Formula & Case & Theory & Remark & Bader charge on O in the core-hole state, including the charge of the hole [e] & ΔN$_{Bader}$ of the adsorbate (core-hole state minus ground state, overestimates charge transfer) \\
\hline
Si(111) surface with each topmost Si atom capped by one OH & O atom (in ClMoO2; bonded to Mo; accepting an H bond from O; one of 2 alike) of the adsorbed product of the step O-H* + MoO2Cl2 → O-MoO2Cl* + HCl, at a coverage of 0.87/nm² & r2SCAN on r2SCAN+rVV10 geometries & an idealized termination; the product may have lower forms; less sure, as electrons probably drifted into a level that the hole pulls down & -0.57 & 0.54 \\